Tersoff (force field) run on Ge1 Si7 in P-43m, under uniaxial strain of +2% in the [111] direction, other dimensions fixed finished: lowest optical phonon at the zone centre (negative if imaginary) = 201.9 cm⁻¹
LDA run on Bi1 Ge2 S5 Sb1 in P3m1 finished: volume = 21 Å³/atom
r2SCAN run on Al2 Ru1 Ti1 W1 in I4mm, uniaxial strain ε = -1% along [100] finished: lattice constant c = 15.21 Å, density = 8.713 g/cm³, mean distance to the nearest neighbour = 2.631 Å, shortest distance from W to its first shell of neighbours = 2.669 Å, longest distance from W to its first shell of neighbours = 3.202 Å, mean transverse strain = 0.438 %
PBE run on Sc2 Se1 Te2, two-dimensional structure, uniaxially strained in-plane by +3%, normal to a shortest lattice vector, remaining dimensions unchanged finished: hole mass (harmonic mean over directions) = 0.197 m_e, energy relative to the unstrained cell = 4.968 meV/atom, uniaxial stress, positive in tension = 2.039 N/m